According to r²SCAN, trigonal Ba4TaNbO9 (P3c1) has an orientationally averaged effective hole mass (harmonic average) of 3.159 m0.
At the rev-vdW-DF2 level, C32H30O8S2 (P-1) shows an orientationally averaged effective hole mass (harmonic average) of 5.301 m0.